Calculated properties

Compound, Space group, Method, Energy of formation [eV/atom]
monoclinic AuBi3Ni, C2/m, r2SCAN, 0.0
monoclinic Cl8NpPu2, C2/m, r²SCAN+rVV10, -2.3
orthorhombic InNbSb, Fddd, r2SCAN, -0.2
SrInSe2, P4/mmm, r²SCAN+rVV10, -1.4
cubic NiO6PaRa2, Fm-3m, r²SCAN+U, -2.9
orthorhombic HgLaRbSe3, Cmcm, r²SCAN+rVV10, -1.5
orthorhombic iron germanide (FeGe), Pnma, r2SCAN, 0.1
orthorhombic AgLaPdSr, Amm2, r2SCAN, -0.5
orthorhombic AuLaPdSr, Amm2, r2SCAN, -0.8
cubic AgBiCaSr, F-43m, r²SCAN+rVV10, -0.7
monoclinic SbSc4Si, C2/c, r2SCAN, -0.7
orthorhombic Ge3Se2Te, Cmc21, r²SCAN+rVV10, 0.0
monoclinic Al2Br8Pu, C2/c, r²SCAN+rVV10, -1.4
HgCd2AuO4, C2/m, r2SCAN, -0.7
orthorhombic Ag2In9La3, Immm, r2SCAN, -0.5
monoclinic Ba3P3Sc, P21/c, r²SCAN+rVV10, -1.4
monoclinic Au2Bi3Pd4, C2/m, r2SCAN, -0.1
monoclinic CdCu2SSe3Si, Cm, r2SCAN, -0.5
trigonal Br6CeMgNa, P-31c, r²SCAN+U, -1.9
monoclinic K3NpTe6Y2, C2/m, r²SCAN+rVV10, -1.6
rhombohedral Ag2Zn5, R-3m, r2SCAN, 0.0
tetragonal AgCu8, I4/mmm, r2SCAN, 0.0
monoclinic DyEr2Li3Te6, C2/m, r²SCAN+rVV10, -1.5
K2Na3H5, C2/m, r2SCAN, -0.3
tetragonal Cu2Si4TaTi, P4mm, r2SCAN, -0.4
cubic AgNiY4, F-43m, r2SCAN, -0.2
orthorhombic Ba2InMnS5, Cmc21, r²SCAN+rVV10, -1.5
tetragonal Ba2InMg4Sn3, P-4m2, r2SCAN, -0.5
tetragonal B4GdRu4, I41/acd, r2SCAN, -0.5
hexagonal BaMg6Y, P-6m2, r2SCAN, 0.0
tetragonal Ba2BiO6Tc, I4/m, r2SCAN, -2.2
cubic Ca3Ga4Ni4, I-43m, r2SCAN, -0.5